Simulation summary

Task: estimate the PBE0-D3(BJ)/SMD//B3LYP-D4 result for the aqueous cleavage of the Ti-O bond of Ti(OH)3-OSi(OH)3 (a cluster model of a silicate of Ti) by HF2⁻ (3 further explicit waters, etchant at 1 mol/L, a path on which the metal first binds the new group) (remark: this method missed its lab check; includes the metal's uptake of water; the metal may hold too few waters; forms with a further bridge, which can be much lower, were left out).
Answer: Gibbs energy of the third intermediate relative to the separated reactants (with the bond whole and a new group other than water on the metal, 25 °C) -27.4 kJ/mol, Gibbs energy of the fourth transition state relative to the separated reactants (Ti-O breaks, 25 °C) -23.5 kJ/mol and Gibbs energy of the product complex relative to the separated reactants (25 °C) -32.0 kJ/mol

Task: estimate the PBE0-D3(BJ)/SMD//B3LYP-D4 result for the aqueous cleavage of the Si-N bond of Si(NHSiH3)(NH2)2-NHSiH3 (a cluster model of silicon nitride) by HF with HCl (3 further explicit waters, etchant at 1 mol/L, its parts already together, associative path) (remark: this method missed its lab check).
Answer: Gibbs energy of the third intermediate relative to the separated reactants (adduct, 25 °C) -116.2 kJ/mol, Gibbs energy of the fourth transition state relative to the separated reactants (Si-N breaks, 25 °C) -105.7 kJ/mol and Gibbs energy of the product complex relative to the separated reactants (25 °C) -122.7 kJ/mol

Task: estimate the ωB97M-V/C-PCM//B3LYP-D4 result for HF2⁻ attack on a Ti(OH)F2-OTi(OH)3 cluster representing TiO2 with Ti–O bond rupture in aqueous medium (3 additional explicit water molecules, 1 M etchant, pathway in which the metal first binds the incoming group) (remark: this method missed its lab check; includes the metal's uptake of water; the metal may hold too few waters; forms with a further bridge, which can be much lower, were left out).
Answer: Gibbs energy of the third intermediate relative to the separated reactants (with the bond whole and a new group other than water on the metal, 25 °C) -79.1 kJ/mol, Gibbs energy of the fourth transition state relative to the separated reactants (Ti-O breaks, 25 °C) -41.9 kJ/mol and Gibbs energy of the product complex relative to the separated reactants (25 °C) -72.8 kJ/mol

Task: estimate the ωB97M-V/SMD//B3LYP-D4 result for the aqueous SiF3-OSiH3 + H2O2 reaction (Si–O cleaved, etchant O–O bond preserved, SiO2 cluster model) (microsolvated by 3 extra waters, 1 mol/L etchant, associative route) (remark: this method missed its lab check).
Answer: Gibbs energy of the third intermediate relative to the separated reactants (adduct, 25 °C) 44.5 kJ/mol, Gibbs energy of the fourth transition state relative to the separated reactants (Si-O breaks, 25 °C) 58.2 kJ/mol and Gibbs energy of the product complex relative to the separated reactants (25 °C) 45.1 kJ/mol

Q: What does ωB97M-V/SMD//B3LYP-D4 give for the hydrolytic ring opening of the silicon nitride model cluster SiF2NH(SiH2NH) at the Si–N bond of SiF2-NH with H3PO4 assistance in aqueous solution (microsolvated by 3 extra waters, 1 mol/L etchant, associative route) (remark: this method missed its lab check)?
A: The Gibbs energy of the third intermediate relative to the separated reactants (adduct, 25 °C) is -40.8 kJ/mol, the Gibbs energy of the fourth intermediate relative to the separated reactants (adduct, 25 °C) is -31.0 kJ/mol, the Gibbs energy of the fifth intermediate relative to the separated reactants (adduct, 25 °C) is -27.2 kJ/mol, the Gibbs energy of the fifth transition state relative to the separated reactants (Si-O breaks, 25 °C) is -21.2 kJ/mol, the Gibbs energy of the sixth intermediate relative to the separated reactants (adduct, 25 °C) is -59.3 kJ/mol and the Gibbs energy of the sixth transition state relative to the separated reactants (Si-N breaks, 25 °C) is -59.1 kJ/mol.

Task: estimate the DLPNO-CCSD(T)/CBS//B3LYP-D4 plus ωB97M-V/SMD solvation result for the wet-etch scission of the Si-Si bond of the Si-rich SiN_x model cluster Si(NH2)3-SiH3 by HF2⁻ (microsolvated by 3 extra waters, 1 mol/L etchant, associative route) (remark: this method missed its lab check).
Answer: Gibbs energy of the third intermediate relative to the separated reactants (with the bond broken and a new group on the center, 25 °C) -35.0 kJ/mol, Gibbs energy of the fourth transition state relative to the separated reactants (H transfer, 25 °C) -5.5 kJ/mol and Gibbs energy of the product complex relative to the separated reactants (25 °C) -127.7 kJ/mol

Q: What does PBE0-D3(BJ)/SMD//B3LYP-D4 give for aqueous-phase Si–H bond rupture in the hydrogen-rich nitride or polysilazane model SiH2(NH2)–H induced by OH⁻ (microsolvated by 3 extra waters, 1 mol/L etchant, associative route) (remark: this method missed its lab check)?
A: The Gibbs energy of the third intermediate relative to the separated reactants (adduct, 25 °C) is 15.1 kJ/mol, the Gibbs energy of the fourth transition state relative to the separated reactants (Si-H breaks, 25 °C) is 40.0 kJ/mol, the Gibbs energy of the fourth intermediate relative to the separated reactants (with the bond broken and a new group on the center, 25 °C) is 10.6 kJ/mol, the Gibbs energy of the fifth transition state relative to the separated reactants (Si-N breaks and 2 H transfers, 25 °C) is 15.5 kJ/mol and the Gibbs energy of the product complex relative to the separated reactants (25 °C) is -72.3 kJ/mol.

Task: estimate the r²SCAN-D4/SMD//B3LYP-D4 result for Hf–O bond cleavage in Hf(OH)3-OHf(OH)3 (HfO2 cluster model) by HO2⁻ in aqueous solution with the anion's O–O bond left intact (3 additional explicit water molecules, 1 M etchant, pathway in which the metal first binds the incoming group) (remark: this method missed its lab check; includes the metal's uptake of water; the metal may hold too few waters; forms with a further bridge, which can be much lower, were left out).
Answer: Gibbs energy of the third intermediate relative to the separated reactants (with the bond whole and a new group other than water on the metal, 25 °C) -153.5 kJ/mol, Gibbs energy of the fourth transition state relative to the separated reactants (Hf-O breaks, 25 °C) -112.8 kJ/mol and Gibbs energy of the product complex relative to the separated reactants (25 °C) -125.6 kJ/mol

Task: estimate the ωB97M-V/C-PCM//B3LYP-D4 result for Si–O bond cleavage in water of the SiON model cluster Si(NH2)2(OH)–OSiH3 by HF2⁻ accompanied by NH4⁺ (3 more waters included explicitly, 1 mol dm⁻³ etchant with its components already associated, proceeds associatively) (remark: this method missed its lab check).
Answer: Gibbs energy of the third intermediate relative to the separated reactants (adduct, 25 °C) -64.1 kJ/mol, Gibbs energy of the fourth transition state relative to the separated reactants (Si-O breaks, 25 °C) 24.1 kJ/mol and Gibbs energy of the product complex relative to the separated reactants (25 °C) 15.6 kJ/mol